DFT results

When Sr4O3F2 [No. 12] is calculated with HSEsol, the theoretical lowest direct band-gap energy E_dir is 4.712 eV.